Calculated properties

* amorphous InGaZnO4 cooled from the melt at 3 K/ps, H atom (neighbours Zn at 1.62 Å (which has 3 O), Zn at 1.69 Å (4 O); nearest O at 2.44 and 2.44 Å) at interstitial H (charge -1; as H on metal; nearest metals Zn at 1.6 Å, Zn at 1.7 Å, Ga at 2.7 Å, In at 2.9 Å and In at 3.3 Å): LAK on r2SCAN geometries (remark: such values missed their lab check, which had only other elements; a learned potential made the glass; usually not the lowest form at this charge) quadrupole coupling C_Q of ²H 0.049 MHz, field-gradient asymmetry η 0.87